Computed values

[anisotropic Eliashberg theory in r2SCAN] NiHo2Si (Amm2, no. 38), spin-orbit: if heavy: anisotropic Eliashberg Tc with the r2SCAN functional (incl. SOC correction, if any) = 0.1 K
[r²SCAN] BaPd3Au2 (P6/mmm): √⟨v_F²⟩ = 4.89 10⁵ m/s, a-axis plasma frequency = 2.88 eV, plasma energy along the b direction = 2.88 eV, plasma energy along the c direction = 4.94 eV
[r2SCAN+U, with HSE06's ε∞] VNb4O12 (P1, no. 1): highest optical phonon frequency for q → 0 including the nonanalytic term = 976 cm^-1
[HSE] AlSbO3 (Pcca, no. 54): calculated band-gap energy = 3.12 eV
[r²SCAN] Mn4BaRbAs4 (P4/mmm, no. 123): magnetic moment = 0.00 μB per atom
[r²SCAN] Ti5Sr4Si4O22 (C2/m, no. 12): calculated Eg^dir = 2.42 eV
[r²SCAN] NbDyRa2O6 (Fm-3m, no. 225): volume per atom = 15.6 A^3/atom
[DD-RSH-CAM] TiO2 (P-3m1, no. 164): calculated DD-RSH-CAM minimum direct gap minus fundamental gap = 0.28 eV
[HSE06+D3] Sr2Si (Pnma): magnetic moment = 0.00 μB per atom
[r²SCAN] In16Ni3Ca4 (P4/mmm, no. 123): enthalpy of formation = -0.35 eV atom⁻¹
[r2SCAN+rVV10] As3Se2 (R-3m, no. 166), (01-15) face (remark: perhaps lowered by a distortion): surface formation energy = 0.22 J m-2
[r2SCAN+rVV10] Nb2NaTe4 (P3m1, no. 156): enthalpy of formation = -0.64 eV atom⁻¹
[r²SCAN] Co5Ni7 (Cmmm): magnetic moment = 1.19 μB per atom
[r2SCAN+rVV10] In3Cd2Li3 (R3m, no. 160): volume per atom = 20.2 A^3/atom
[r2SCAN+rVV10] wurtzite ZnTe: minimum optical phonon frequency at q = 0 = 41 cm^-1, highest optical phonon frequency for q → 0 including the nonanalytic term = 209 cm^-1, mean wavenumber of the polar vibrational modes = 182 cm^-1
[r2SCAN+rVV10] V3NaO8 (P21/m, no. 11): enthalpy of formation = -2.53 eV atom⁻¹